According to PBEsol on HSE06 geometries, the V_{O}–La_{Zr} complex in monoclinic zirconium(IV) oxide (charge +2, spin 1/2, on the O site with 3 Zr at a mean 2.09 Å, about C1 symmetry, nucleus: Zr with 7 O at 2.04 to 2.62 Å, 2.62 Å from the atom with the most spin) has a C_Q(⁹¹Zr) of -50.0 MHz and a net spin within the atom's Voronoi cell of -0.004 electrons. According to hybrid DFT (HSE06), the O_{i}–Si_{Hf} complex in hafnium zirconate (space group Pc, no. 7) (polar orthorhombic phase, Hf and Zr in alternate (001) planes, charge -1, spin 1/2, about C1 symmetry, nucleus: Zr with 8 O at 2.10 to 2.39 Å, 2.14 Å from the atom with the most spin) (remark: this charge is never the stable one; the sign means little, as η is near 1) has a C_Q(⁹¹Zr) of 37.2 MHz and an EFG asymmetry parameter η of 0.98. According to DD-PBE0 on HSE06 geometries, the Zr_{Al}–Hf_{Al} complex in wurtzite aluminium nitride (charge -1, spin 1/2, about Cs symmetry, nucleus: Zr with 5 N at 2.11 to 2.67 Å, part of the defect and with the most spin) (remark: not checked against measurements; the sign means little, as η is near 1) has a C_Q(⁹¹Zr) of 26.9 MHz. According to PBEsol on HSE06 geometries, the V_{O}–Y_{Zr} complex in zirconium(IV) silicate (space group I41/amd, no. 141) (charge 0, spin 1/2, about Cs symmetry, nucleus: Zr with 7 O at 2.08 to 2.25 Å, 3.14 Å from the atom with the most spin) (remark: this charge is never the stable one) has a C_Q(⁹¹Zr) of -44.5 MHz and a net spin within the atom's Voronoi cell of 0.057 electrons. At the PBEsol on HSE06 geometries level, Zr on Y's site next to interstitial H in cubic Y2O3 (space group Ia-3) (charge -1, spin 1/2, on the Y site with 6 O at a mean 2.28 Å, about C1 symmetry, nucleus: Zr with 6 O at 2.15 to 2.26 Å, part of the defect and with the most spin) (remark: not checked against measurements) shows a C_Q(⁹¹Zr) of -34.2 MHz. According to hybrid DFT (HSE06), the Zr_{Al}–C_{Al} complex in α-aluminum(III) oxide (charge -1, spin 1/2, about C1 symmetry, nucleus: Zr with 7 O at 1.91 to 2.82 Å and 1 C at 2.24 Å, part of the defect, 2.24 Å from the atom with the most spin) (remark: this charge is never the stable one) has a C_Q(⁹¹Zr) of -64.2 MHz, an EFG asymmetry parameter η of 0.43, a net spin within the atom's Voronoi cell of 0.082 electrons, a s contribution to the site's PAW-sphere spin magnetisation of 0.010 electrons, an atomic p spin population ρ_p (PAW sphere) of 0.003 electrons and a d contribution to the site's PAW-sphere spin magnetisation of 0.063 electrons. According to PBEsol on HSE06 geometries, In on Hf's site next to Zr on Hf's site in monoclinic HfO2 (space group P21/c) (charge +1, spin 1, about C1 symmetry, nucleus: Zr with 7 O at 2.04 to 2.22 Å, part of the defect, 2.15 Å from the atom with the most spin) (remark: the sign means little, as η is near 1) has a C_Q(⁹¹Zr) of -6.20 MHz. At the r²SCAN on HSE06 geometries level, Mg on In's site next to Zr on In's site in bixbyite In2O3 (space group Ia-3) (charge +1, spin 1/2, on the In site with 6 O at a mean 2.18 Å and the In site with 6 O at a mean 2.19 Å, about C1 symmetry, nucleus: Zr with 6 O at 2.05 to 2.20 Å, part of the defect, 4.98 Å from the atom with the most spin) shows a C_Q(⁹¹Zr) of 33.6 MHz and a net spin within the atom's Voronoi cell of 0.000 electrons.